{"compound": "monoclinic Cu₂CdSiSeS₃", "space_group": "Cm", "method": "DFT-r2SCAN", "Cu phonon band center [1/cm]": 112, "Cd phonon band center [1/cm]": 96, "Si phonon band center [1/cm]": 371, "Se phonon band center [1/cm]": 163, "S phonon band center [1/cm]": 275}
{"compound": "Zn2SeS", "space_group": "P-4m2", "method": "DFT-r2SCAN", "Zn phonon band center [1/cm]": 149, "Se phonon band center [1/cm]": 167, "S phonon band center [1/cm]": 267}
{"compound": "Cu3AsSeS3", "space_group": "Cm", "method": "DFT-r2SCAN", "Cu phonon band center [1/cm]": 121, "As phonon band center [1/cm]": 185, "Se phonon band center [1/cm]": 151, "S phonon band center [1/cm]": 252}
{"compound": "rhombohedral LiNO₃", "space_group": "R3̄c", "method": "DFT-r2SCAN", "Li phonon band center [1/cm]": 300, "N phonon band center [1/cm]": 959, "O phonon band center [1/cm]": 498}